At the RPBE level, W diffusion along the coincidence interface of Ru(0001) with Al-terminated α-Al2O3(0001) (3:1 heterointerface supercell, azimuthal angle 30°, misfit strain of -1.6% and -1.6% accommodated in Al₂O₃) (remark: the same calculation in r2SCAN missed its lab check; an idealized interface; not relaxed in its magnetic state; the cell's two interfaces act on each other across the thin layer) shows an energy of the pair of substitutional W and a vacancy on Ru sites above the most stable state of W there of 0.79 eV.